* tetragonal Li$_5$PS in P4/mmm: PBEsol average volume per atom 13.9 A^3/atom
* cubic Cs$_2$TlAlCl$_6$ in Fm$\bar{3}$m, biaxially strained by -1.5% in the (111) plane: TASK m$_h$* (harmonic average over directions) 1.617 m₀
* hexagonal Hf$_2$N$_2$Se in P6$_3$/mmc: GLLB-SC theoretical min. direct gap 2.838 eV
* Sr2BiSbO6 in R-3: HSE06 theoretical min. direct gap 4.081 eV, m$_h$* (harmonic average over directions) 0.915 m₀
* tetragonal Rb$_2$Sc$_2$Bi$_2$S in I4/mmm: optB88-vdW N(E) within ~0.2 eV of E$_F$ 0.246 states/eV per atom
* LaHfAgN in Cmcm: OFR2 (remark: doubtful: it includes the strain energy of another functional's geometry) formation energy -1.06 eV per atom
* tetragonal Co$_3$Cu$_2$Pd$_2$Ni in P$\bar{4}$m2: EAM (force field) B$_0$ 147 GPa
* triclinic As$_4$SO$_7$ in P$\bar{1}$, at a pressure of 6 GPa: rev-vdW-DF2 (remark: doubtful) electron effective mass 1.29 m₀
* tetragonal Ba$_2$CdF$_6$ in I4/mmm: PBEsol electron effective mass 0.54 m₀
* FePt5 in P4/mmm: r2SCAN N(E) within ~0.2 eV of E$_F$ 1.140 states/eV per atom, DOS spin polarization near E$_F$ -15.65 %, G$_{VRH}$ 73.71 GPa, Young's modulus E in the Hill approximation 201.3 GPa, single-crystal elastic constant C11 412.5 GPa, single-crystal elastic constant C12 138.4 GPa
* tetragonal SrAg$_2$S$_2$ in I4$_1$/amd: SevenNet-0 (machine-learned potential) single-crystal elastic constant C44 12.00 GPa, polycrystalline Poisson's ratio ν (Hill average) 0.333, longitudinal wave speed c$_L$ in a polycrystal 3.315 km s⁻¹, isotropic aggregate V$_S$ 1.661 km s⁻¹, Debye temperature from elastic constants 190.6 K
* monoclinic ordered PtSi$_{0.25}$Ge$_{0.75}$ in Pm, biaxially strained by -2% in the (100) plane: PBEsol N(E) within ~0.2 eV of E$_F$ 0.244 states/eV per atom, energy relative to the unstrained structure 9.248 meV/atom, mean in-plane normal stress in the tension-positive convention -4.600 GPa
* monoclinic MoTiSn$_2$Se$_8$ in C2/m: PBEsol formation energy -0.51 eV per atom
* Hf4Fe3Pt in Pmmm, spins ferromagnetic: r2SCAN a-axis lattice constant 3.203 angstrom, b lattice parameter 4.537 angstrom, cell length c 8.953 angstrom, theoretical density 13.74 g/cc, mean nearest-neighbor separation 2.715 angstrom
* tetragonal HfNb$_3$N$_2$ in P4mm, constrained to the HfW$_3$N$_2$ lattice: PET-OMat-S (machine-learned potential) single-crystal elastic constant C44 87.64 GPa, polycrystalline Poisson's ratio ν (Hill average) 0.337, longitudinal wave speed c$_L$ in a polycrystal 6.566 km s⁻¹, isotropic aggregate V$_S$ 3.258 km s⁻¹, Debye temperature from elastic constants 465.8 K
* triclinic C$_{16}$H$_4$Cl$_4$N$_4$ in P$\bar{1}$, at a pressure of 1 GPa: rVV10 (remark: doubtful) m$_h$* (harmonic average over directions) 1.351 m₀